Simulation summary

Sn3GeSi8 (C2) | DFT-r2SCAN | average distance from Ge to its 4 nearest neighbors 2.417 Å | average distance from Sn to its 4 nearest neighbors 2.566 Å
SnGe₂ (C2/m) | DFT-PBE | average distance from Ge to its 4 nearest neighbors 2.581 Å
GaAlGeO5 (Pc) | DFT-PBE | average distance from Ge to its 4 nearest neighbors 1.772 Å
SiGe₂N₄ (P2₁/m) | DFT-PBE | average distance from Ge to its 4 nearest neighbors 1.851 Å | average distance from Si to its 4 nearest neighbors 1.758 Å